The recoil ejection of SiH from the surface of Si0.5Ge0.5(100)-(2 × 1) with singly H-capped dimer atoms and 3.3 × 10¹⁴ cm⁻² of added O (SiH given 15.58 eV along the outward surface normal as one unit, bound to the surface by 1 Si-Ge and 2 Si-O bonds, Si 1.36 Å beneath the top atom, 1.22 nm² cell, T = 0 K, one MD run) was studied in r2SCAN molecular dynamics, where its SiH kinetic energy perpendicular to the surface at 5.35 fs equals 13.46 eV, its SiH kinetic energy perpendicular to the surface at 11.46 fs equals 9.44 eV, its SiH kinetic energy perpendicular to the surface at 17.97 fs equals 6.37 eV, its SiH kinetic energy perpendicular to the surface at 26.84 fs equals 4.11 eV, its SiH kinetic energy perpendicular to the surface at 37.93 fs equals 2.62 eV and its SiH kinetic energy perpendicular to the surface at 49.78 fs equals 1.86 eV.